Calculated properties

single Mg adatom on the bare wurtzite ZnO(10$\bar{1}$0) surface by r2SCAN+rVV10 (remark: this method missed its lab check on metal adatoms; one such structure, met by chance) → adsorption energy from the free atom, once it has entered or rearranged the surface -3.660 eV
rearranged form of fluorinated β-Ga2O3(010), with terminal F and bridging F, recoil ejection of F from the surface, kick along the outward normal to the F atom, which has 2 F-Ga bonds to the surface and lies 0.31 Å below the highest atom, 1.37 nm² cell at 0 K, one trajectory after a recoil of 6.866 eV by r2SCAN molecular dynamics → force pulling the F back (at 6.65 fs) 3.63 eV/Å, force pulling the F back (at 14.44 fs) 3.49 eV/Å, force pulling the F back (at 22.54 fs) 2.66 eV/Å, force pulling the F back (at 35.24 fs) 1.31 eV/Å, force pulling the F back (at 51.75 fs) 0.56 eV/Å, force pulling the F back (at 69.75 fs) 0.25 eV/Å